Calculated properties

1. amorphous InGaZnO4 with a low mass density of 5.53 g cm⁻³, O atom (bonded to 1 Ga and 2 Zn; 2.52 Å from the defect) at an O vacancy holding two H (charge +2; as one H on metal and a hydroxyl; the missing O was bonded to 2 In and 2 Zn; nearest metals In at 1.9 Å, In at 2.1 Å, Zn at 2.4 Å, Zn at 3.1 Å and Ga at 3.6 Å): r²SCAN (remark: such values missed their lab check; a learned potential made the glass) nuclear quadrupole coupling constant C_Q of ¹⁷O 4.61 MHz, asymmetry ηQ of the quadrupole coupling tensor 0.22